Simulation summary

Formula	Case	Theory	Remark	Segregation energy from its most stable site in bulk Ru (negative if bound) (most stable site) [eV]
B at the Σ7 (21-30)[0001] STGB of Ru (hcp)	solute coverage 1.64 atoms/nm²	DFT-PBEsol	the same calculation in r2SCAN missed its lab check	-2.08